DFT results

With r2SCAN+rVV10, we obtain for C5H6N2O2 (space group Ibam) an electron effective mass along the c axis of 3.8 m_0, an electron effective mass along the b axis of 5.5 m_0 and an electron effective mass me* along the a direction of 31 m_0.
Calculations on Rb3BaMg2F9 (space group P-3m1) with r²SCAN yield an electron effective mass in the ab plane of 0.59 m_0 and an electron effective mass along the c axis of 0.66 m_0.